Within hybrid DFT (HSE06), Ga replacing Si (GaSi) in Mn2 Si1 Ta1 (space group Fm-3m, #225) (site fraction 1/8) (remark: doubtful: it includes the strain energy of another functional's geometry) is found to have a substitution energy of 0.21 eV. Within hybrid DFT (HSE06), the Bi1 Br6 Cs1 Ge1 (11-20) surface (space group P312, #149) (7.3 Å slab) is found to have an electron affinity of 3.52 eV. Within DFT (PBEsol), a thin film exposing the (0001) face of Cu3 Mg3 Y1 (with a thickness of about 9 Å, orientation given in the ordered crystal's own axes) is found to have a density of states within about 0.2 eV of the Fermi level of 0.599 states/eV per atom. Within r²SCAN+rVV10, a neutral Nb vacancy defect (VNb) in Ca2 Cr1 Nb1 O6 (space group P2<sub>1</sub>/c, #14) (40-atom supercell) (remark: not the ground state) is found to have a theoretical gap between filled and empty levels of 0.107 eV. Within BEEF-vdW, the (010) surface of La2Fe2Al2C (space group C2/m) (10.5 Å film) is found to have a density of states within about 0.2 eV of the Fermi level of 0.848 states/eV per atom. Within DFT (r2SCAN), the Ga5 Rh1 Zr3 (10-10) surface (space group P-62m, #189) (5.7 Å slab) is found to have a density of states within about 0.2 eV of the Fermi level of 0.663 states/eV per atom. Mo replacing W (MoW) in Ta3 W1 (space group P4/mmm, #123) (site fraction 1/8) was studied in DFT (PBEsol), where its substitution energy equals -0.14 eV. langasite-type La<sub>3</sub>Ga<sub>5</sub>SnO<sub>14</sub> was studied in evGW0@r²SCAN, where its theoretical band gap equals 5.69 eV. Experiment gives it a band gap of 4.6 eV (langasite family).